Computed values

NaGaOS (Cmcm) | r2SCAN+rVV10 | atomic volume: 16.4 Å³ per atom
RhPt2Cu (R-3m) | r2SCAN meta-GGA | formation energy: -0.09 eV/atom